DFT results

crystal; system; theory; remark; result
the reaction AlH3(N(CH3)3)* → AlH3* + N(CH3)3* on Rh(111) precovered with 11.9 Al per nm²; 1.01 nm² cell; harmonic transition-state theory on RPBE//rev-vdW-DF2; "the barrier may be too high, as the path starts above the reactants' lowest state; the saddle has no imaginary mode on a rigid slab; the surface itself rearranges; the layer rearranges into a higher form than its reference, and a lower one may exist; the search may have missed a lower arrangement of the layer; the saddle is mainly another motion than the bond's breaking; may be too fast, as any rise to the separated fragments isn't counted; further bonds break past the saddle"; "base-10 logarithm of the forward reaction rate constant in s⁻¹ at 200 °C 5.4; base-10 logarithm of the forward reaction rate constant in s⁻¹ at 300 °C 6.6; base-10 logarithm of the forward reaction rate constant in s⁻¹ at 400 °C 7.4; log10 of the reaction probability per gas-surface collision at 300 °C -3.7"
the reaction Si3H8* → SiH3SiH2* + SiH3* on Si-terminated Mo3Si(110) precovered with 3.7 PF3 per nm²; 1.35 nm² cell; harmonic transition-state theory on RPBE//rev-vdW-DF2; "the layer rearranges into a higher form than its reference, and a lower one may exist; the reactant is unbound in this method, so this means little"; "base-10 logarithm of the forward reaction rate constant in s⁻¹ at 200 °C 0.3; base-10 logarithm of the forward reaction rate constant in s⁻¹ at 300 °C 2.5; base-10 logarithm of the forward reaction rate constant in s⁻¹ at 400 °C 4.0"